Computed values

* Sc6Au5Sn [Immm]: DFT (r2SCAN) average Sc Bader charge 1.62 e, average Au Bader charge -1.71 e, average Sn Bader charge -1.18 e
* MgMnIr2 [P4/mmm]: DFT (r2SCAN) average Mg Bader charge 1.61 e, average Mn Bader charge 0.97 e, average Ir Bader charge -1.29 e
* KSrHgBi [F-43m]: r2SCAN+rVV10 average K Bader charge 0.71 e, average Sr Bader charge 1.38 e, average Hg Bader charge -0.54 e, average Bi Bader charge -1.56 e
* C14H19NO4S [P21]: r2SCAN+rVV10 average C Bader charge 0.29 e, average H Bader charge 0.11 e, average O Bader charge -1.21 e, average N Bader charge -1.29 e, average S Bader charge 0.00 e
* NbAl2 [Cmcm]: DFT (r2SCAN) average Nb Bader charge -0.24 e, average Al Bader charge 0.12 e
* Ca2Ir3Al9 [C2/c]: DFT (r2SCAN) average Ca Bader charge 1.31 e, average Ir Bader charge -4.95 e, average Al Bader charge 1.36 e
* C4H16N10O6S [P-1]: r2SCAN+rVV10 average C Bader charge 1.73 e, average H Bader charge 0.55 e, average O Bader charge -1.37 e, average N Bader charge -1.16 e, average S Bader charge 4.07 e
* La2NbO5 [I4/m]: DFT (r2SCAN) average La Bader charge 2.20 e, average Nb Bader charge 2.16 e, average O Bader charge -1.31 e
* Tl6Si2O7 [P-3]: DFT (r2SCAN) average Tl Bader charge 0.69 e, average Si Bader charge 3.30 e, average O Bader charge -1.54 e
* Bi2InS4Cl [C2/m]: r2SCAN+rVV10 average Bi Bader charge 1.44 e, average In Bader charge 1.44 e, average S Bader charge -0.90 e, average Cl Bader charge -0.70 e
* C5H9EuN2O8 [C2221]: r2SCAN+rVV10 average N Bader charge -1.34 e, average H Bader charge 0.28 e, average Eu Bader charge 2.25 e, average C Bader charge 1.64 e, average O Bader charge -1.28 e
* CaEuFeNbO6 [F-43m]: r2SCAN+U average Ca Bader charge 1.66 e, average Eu Bader charge 1.74 e, average Fe Bader charge 1.92 e, average Nb Bader charge 2.82 e, average O Bader charge -1.36 e
* SrMg [C2/m]: DFT (r2SCAN) average Sr Bader charge 1.08 e, average Mg Bader charge -1.08 e
* Mg2Hg2SF6 [Fd-3m]: DFT (r2SCAN) average Mg Bader charge 1.80 e, average Hg Bader charge 0.97 e, average S Bader charge -0.34 e, average F Bader charge -0.87 e
* Ca3Zn3Al2 [Pnma]: DFT (r2SCAN) average Ca Bader charge 1.34 e, average Zn Bader charge -1.46 e, average Al Bader charge 0.19 e
* Ni3Rh4 [Immm]: DFT (r2SCAN) average Ni Bader charge 0.20 e, average Rh Bader charge -0.15 e
* Mn3GeO4 [Pmn21]: r2SCAN+U average Mn Bader charge 1.43 e, average Ge Bader charge 1.25 e, average O Bader charge -1.38 e
* ZrAl5 [Cmmm]: DFT (r2SCAN) average Zr Bader charge 0.81 e, average Al Bader charge -0.16 e
* α″-Cd3As2: r2SCAN+rVV10 average Cd Bader charge 0.56 e, average As Bader charge -0.85 e
* Sc4Ni2PdZn [R-3m]: DFT (r2SCAN) average Sc Bader charge 1.51 e, average Ni Bader charge -1.51 e, average Pd Bader charge -1.80 e, average Zn Bader charge -1.22 e
* La2SI2 [R-3m]: r2SCAN+rVV10 average La Bader charge 1.53 e, average S Bader charge -1.67 e, average I Bader charge -0.70 e
* Y2O2Te [P63/mmc]: DFT (r2SCAN) average Y Bader charge 2.10 e, average O Bader charge -1.45 e, average Te Bader charge -1.29 e
* K3Pd2O4 [Cmcm]: DFT (r2SCAN) average K Bader charge 0.83 e, average Pd Bader charge 0.84 e, average O Bader charge -1.04 e
* Sc2HfCu4Si4 [Immm]: DFT (r2SCAN) average Sc Bader charge 1.56 e, average Hf Bader charge 1.58 e, average Cu Bader charge -0.39 e, average Si Bader charge -0.78 e